First-principles data

## tetragonal Al₅ZnCu₃Mn₃ in No. 99
PET-OMat-S (machine-learned potential) results
B0: 127 GPa

## tetragonal AlGa₄Sb₅ in No. 82
PET-OMat-S (machine-learned potential) results
B0: 47 GPa

## ZnO in R-3m, on the lattice of NiO
PBEsol results
B0: 302 GPa
experimental value: unstrained ZnO (hexagonal, P63mc): bulk modulus 143 GPa (polycrystal, 293 K)

## trigonal Mn₂MgTe₃ in No. 164
SevenNet-l3i5 (machine-learned potential) results
B0: 39 GPa